DFT results

compound & symmetry & case & expt. & method & remark & result \\
\hline
Ta$_4$Co$_2$N & Fd$\bar{3}$m & point defect H$_{i}^{0}$, vs. pure elements, 28 atoms/cell & - & DFT (PBE) & - & ΔE$_f$ 0.07 eV \\
Li$_2$CaGeO$_4$ & I$\bar{4}$2m & (100) face, 12.8 Å slab & - & DFT (PBE) & - & calculated band gap 3.59 eV \\
TaNbC$_2$ & P$\bar{6}$m2 & - & - & DFT (PBEsol) & - & lattice constant a 3.681 angstrom; lattice parameter c 4.395 angstrom \\
MgCd$_4$HgSe$_4$S$_2$ & Cm & - & - & DFT (PBEsol) & - & formation energy per atom -0.62 eV/atom \\
BiSb3SeTe5 & Cm & sheet, 1 layer & - & PBE+D3 & doubtful: it includes the strain energy of another functional's geometry & formation energy per atom -0.11 eV/atom \\
SiO$_2$ & - & thin film exposing the (110) face, ~12 Å thick, outermost O replaced by Se & - & DFT (PBE) & - & density of states within about 0.2 eV of the Fermi energy 0.093 states/eV per atom \\
tetragonal AgInSe$_2$ & - & - & band gap 1.2 eV (chalcopyrite, 298 K) & DFT (r2SCAN) & - & calculated band gap 0.37 eV \\
Al2SiO5 & Cmcm & - & Al2SiO5 (orthorhombic): density 3.21 g/cm³ & DFT (PBEsol) & - & lattice constant a 3.550 angstrom; b 9.214 angstrom; lattice parameter c 9.099 angstrom; theoretical density 3.616 g/cc; mean nearest-neighbour (NN) spacing 1.783 angstrom; avg. distance from Si to its 6 NNs 1.806 angstrom \\